Computed values

bare, unpassivated (110) RuAl, surface Ru atom (bonded to 6 Al and 4 Ru, and to S of the adsorbate; 0.1 Å above the adsorbate-free surface's top heavy atom) beside reacted BuSH (split into C4H9S (on Ru) and H (on Ru)), surface coverage 1.00 nm⁻² / r2SCAN+rVV10 (remark: other products may be lower) / shortest Ru–Al bond: 2.56 Å / maximum Ru–Al bond length: 2.70 Å / length of the shortest ruthenium–ruthenium bond: 2.95 Å / longest Ru-Ru bond distance: 3.09 Å / Ru–S(ads) bond length: 2.30 Å